Calculated properties

According to ωB97M-V//ωB97X-D3(BJ), the gas-phase dissociation GaMe2Br⁺ → GaMeBr + CH3⁺ (remark: not checked against measurements) has a dissociation energy D_0 of 3.59 eV.
According to ωB97M-V//ωB97X-D3(BJ), the formation of H⁺ and YH2 by cleavage of the rearranged molecular ion YH3⁺ in the gas phase (remark: not checked against measurements) has a dissociation energy D_0 of 9.10 eV.
According to ωB97M-V//ωB97X-D3(BJ), the gas-phase dissociation AlF3(SMe2)⁻ (in loosely held pieces) → AlF2(SMe2) + F⁻ (remark: not checked against measurements) has a dissociation energy D_0 of 4.60 eV.
At the ωB97M-V//ωB97X-D3(BJ) level, the gas-phase dissociation CF3CHFCHF2⁻ (much stretched) → CHF2CFCF3⁻ + H (parent molecule: 1,1,1,2,3,3-hexafluoropropane) (remark: not checked against measurements) shows a dissociation energy D_0 of 1.99 eV.